Calculated properties

r2SCAN meta-GGA run on Sr3CaMg8 (#160) finished: bulk modulus K = 28 GPa